{"compound": "additional B atom in a-Ti37Al27C36", "system": "in one cell, at the highest saddle of the easiest endless path, with nearby atoms Al 2.06, Al 2.10, Ti 2.20, Al 2.31 Å away", "method": "DFT (r2SCAN)", "remark": "a learned potential made the glass", "imaginary vibrational frequency of B in the fixed host, lowest of three modes [1/cm]": 33, "partial-Hessian vibrational frequency (only the B atom displaced, middle of three modes) [1/cm]": 486, "frequency of the highest of three localized B vibrations with the host held fixed [1/cm]": 654}